Task: estimate the SCAN result for W4Mo (R-3m).
Answer: ΔH_f 0.00 eV per atom

Task: estimate the DFT (PBE) result for ScVPSb (P6_3mc).
Answer: ΔH_f -0.81 eV per atom

Task: estimate the DFT (PBEsol) result for IrCo2NiAl4 (Pmm2).
Answer: ΔH_f -0.70 eV per atom

Q: What does r2SCAN meta-GGA give for YSi2TaO8 (I-4m2) (remark: doubtful: it includes the strain energy of another functional's geometry)?
A: The ΔH_f is -3.25 eV per atom.

Q: What does PET-MAD-S 1.6 (machine-learned potential) give for Li2Ag2SeTe (P4mm)?
A: The ΔH_f is -0.67 eV per atom.

Task: estimate the LAK result for Ga3PAsSb (P3m1).
Answer: ΔH_f -0.38 eV per atom

Task: estimate the PBE+D2 result for AgAlSi2N4 (I-4) (remark: doubtful: it includes the strain energy of another functional's geometry).
Answer: ΔH_f -0.86 eV per atom

Q: What does DFT (PBEsol) give for chromium vanadate (Cmmm)?
A: The ΔH_f is -2.25 eV per atom.